[vdW-DF] VNbO4 (C2/m): DOS within ~0.4 eV of E_F = 0.434 states/eV per atom, spin polarization near the Fermi level = 99.15 %, maximum atom-resolved spin moment = 1.767 μB
[DFT (r2SCAN)] monoclinic ScOF(010) surface, 7.7 Å thick: average nearest-neighbor distance = 2.006 Å, geometric slab thickness excluding atomic radii = 6.719 Å, smallest interatomic separation = 1.873 Å
[SG4] Ca3Ir4Sn4(100) surface (I-43m, cubic), 8.0 Å thick: DOS within ~0.2 eV of E_F = 0.722 states/eV per atom
[DFT (PBEsol)] TlInSc2O4 (Cm, monoclinic): energy relative to the composition-weighted average of TlScO2 and InScO2 in their Ima2 forms = -5.122 meV per atom
[hybrid DFT (HSE06)] ordered MoS0.25Se0.25Te1.5 (P1, triclinic), point defect Nb_Mo (site 2 of 4), 1 of 16 replaced: computed max. energy gap near E_F = 0.546 eV, computed energy separation between the highest filled and lowest empty states = 0.000 eV
[hybrid DFT (HSE06)] ZnO(110) surface (I4cm, tetragonal), 13.5 Å thick: surface formation energy = 1.00 J m⁻²
[GAM] Zr5Si3N (P-31m), neutral N vacancy, 54-atom cell: DOS within ~0.4 eV of E_F = 0.469 states/eV per atom
[PBEsol+DMFT] LiCrSe2 (P-3m1, trigonal): largest lasting magnetic moment of any d shell in the paramagnetic regime = 3.204 μB, largest instantaneous d-shell moment m_inst = 3.404 μB
[hybrid DFT (HSE06)] chalcopyrite CdGeP2 (I-42d, tetragonal), point defect S_P, 1 of 16 replaced: computed max. energy gap near E_F = 1.220 eV, computed energy separation between the highest filled and lowest empty states = 0.000 eV; vs measured: undoped CdGeP2 (I-42d): band gap = 1.8 eV (0 K)
[PBEsol+D3] MgZnS2 (P3m1), (11-20) surface, 3.9 Å film (remark: doubtful: it includes the strain energy of another functional's geometry): surface formation energy = 0.61 J m⁻²
[HSE06+D3(BJ)] WMo2S3Se3 (P3m1, trigonal), point defect Te_Se (site 2 of 3), 1 of 12 replaced: computed max. energy gap near E_F = 1.162 eV, computed energy separation between the highest filled and lowest empty states = 1.162 eV
[DFT (PBEsol)] U2SbN2 (I4/mmm, tetragonal), point defect H_i^×, 25-atom supercell: maximum displacement of a host atom from its unrelaxed position = 0.060 Å
[SCAN+rVV10] CuAl2-type AgIn2: DOS within ~0.4 eV of E_F = 0.380 states/eV per atom
[DFT (PBEsol)] LiLa2RuO6 (C2/m, monoclinic), point defect Mn_Ru, 1 of 4 replaced (remark: not the ground state): net spin magnetization integrated over the cell = 11 μB, maximum atom-resolved spin moment = 2.425 μB
[hybrid DFT (HSE06)] La4RhIn (C2/c), Hg substituting for In, 1 in 4: ΔE_sub = 0.13 eV
[PBEsol+DMFT] RuRhCo (P3m1): largest lasting magnetic moment of any d shell in the paramagnetic regime = 0.601 μB, largest instantaneous d-shell moment m_inst = 1.618 μB